- SiHCl* dissociation to SiH* and Cl* on C54-phase TiSi₂(131) with mixed Si/Ti termination (indexed with a < b < c): rev-vdW-DF2 (remark: the saddle has no imaginary mode on a rigid slab) transition-state Si–Cl bond length for the bond being broken 2.35 angstrom, Bader charge on the adsorbate in the transition state (net) -0.62 e, zero-point energy contribution to the forward activation barrier -0.01 eV